Calculated properties

- short-circuited Pt(111)/wurtzite Al0.67Sc0.33N(0001)/Pt(111) capacitor, 8 cation planes thick, ordered alloy with zigzag chains of the rarer cation, fcc Pt strained to fit the film, abrupt single-domain model, polarized from bottom to top, with one added H atom in the bottom electrode, one per 55 Å², neutral cell, planes counted from the interface that the polarization points away from: r2SCAN+rVV10 (remark: not checked against measurements) band shift due to the defect at cation plane 7, relative to E_F 0.00 eV, band shift due to the defect at cation plane 8, relative to E_F 0.00 eV
- short-circuited Al(111)/wurtzite Al0.67Sc0.33N(0001)/Al(111) capacitor, 8 cation planes thick, ordered alloy with zigzag chains of the rarer cation, fcc Al strained to fit the film, abrupt single-domain model, polarized from bottom to top, with one N vacancy in the layer of cation plane 7 from the bottom, one per 55 Å², neutral cell, planes counted from the interface that the polarization points away from: r2SCAN+rVV10 (remark: not checked against measurements; an electrode reconstructed) band shift due to the defect at cation plane 7, relative to E_F -0.64 eV, band shift due to the defect at cation plane 8, relative to E_F -0.16 eV